amorphous HfO2 with 6.7 OH per nm², reaction O-H* + HfCpCl3 → O-Hf(C5H5)Cl2* + HCl (HfCpCl3 = trichloro(cyclopentadienyl)hafnium) at a full inhibitor layer of (dimethylamino)trimethylsilane (bound by SiMe3(NMe2) + H* → SiC3H9* + C2H7N; 2.5 per nm²), 1.19 nm² cell; ωB97M-V//r2SCAN+rVV10 (remark: not checked against measurements; from a constrained structure, not a true saddle; one patch of a glass that a learned potential made); ETS − E(separated reactants) 0.52 eV; barrier height measured from the adsorbed state 1.39 eV; ΔETS, inhibited minus uninhibited surface, each at its best site 1.69 eV
low-density a-InGaZnO4 model with ρ = 5.24 g·cm⁻³, O atom (bonded to 2 In and 1 Zn; 2.98 Å from the defect) at interstitial H (charge +1; as a hydroxyl; nearest metals Zn at 2.4 Å, Zn at 2.4 Å, In at 2.7 Å, In at 2.7 Å and In at 2.7 Å); r2SCAN (remark: not checked against measurements; a learned potential made the glass; without the cell's charged background, about 0.2 eV higher per unit of positive charge; with the core hole its sign may differ); initial-state chemical shift of the O 1s binding energy from its mean in the defect-free film -0.49 eV; initial-state ΔBE(O 1s) vs. the same atom without the defect -0.16 eV
WF6 adsorbed on α-cristobalite SiO2(101) with 4.9 F per nm², coverage 0.61 per nm², intact; ωB97M-V//r2SCAN+rVV10 (remark: not checked against measurements); adsorption energy (negative if bound) -0.30 eV
CO* → C* + O* on CO-precovered Ru(0001) (5.9 CO/nm²), 1.02 nm² cell; harmonic transition-state theory on rev-vdW-DF2 (remark: this method missed its lab check on clean surfaces' barriers; any barrier to entering the layer is left out); base-10 logarithm of the reaction probability per incident gas molecule at 300 °C, if not blocked by the layer -4.6